AlNb2Sc2C2Cl (P63/mmc) by PBEsol -> shear modulus 92 GPa, Young's modulus 226 GPa
Hf9RbN10 (P-3m1) by r2SCAN -> volume 12.4 Å³ per atom
ordered Cd0.2Zn0.8Te (P3m1), (11-21) surface plane by r²SCAN+rVV10 -> surface energy 0.41 J/m²
CsCu4Sn2 (R-3m) by r²SCAN+rVV10 -> density 6.73 g/cm³, energy above competing phases 88 meV/atom, cohesive energy 3.52 eV/atom, states at Fermi level 0.26 per eV per atom
Ca6Ni2Zn3As6 (P-62m) by r²SCAN+rVV10 -> volume 21.3 Å³ per atom
β-Pd3Mg by the RPA on formation and cohesion (on r²SCAN's orbitals) -> formation energy by the RPA -0.50 eV per atom, cohesive energy by the RPA 3.52 eV per atom
pyrite-type CdSe2 (Pa-3) by HSE06 -> calculated least direct gap 1.72 eV, calculated band gap with spin-orbit coupling 1.47 eV
NbO2 (Pna21) by r2SCAN -> calculated least direct gap 0.68 eV
Zn8CdCu15BiGe7S32 (P1) by r²SCANh -> calculated band gap 1.41 eV
MgSr2TeO6 (I4/m), vacant O site by the study of a defect in HSE06 (with r²SCAN's lattice and size correction) -> defect's donor level by HSE06, below the conduction-band bottom 2.45 eV, distance of the anion vacancy's deepest level from a band edge, by HSE06 2.24 eV
Ca2CO4 (Pnma) by HSE06 -> calculated least direct gap 7.17 eV
La2IrO6 (P21/c), (011) surface by r2SCAN -> surface energy 0.71 J/m²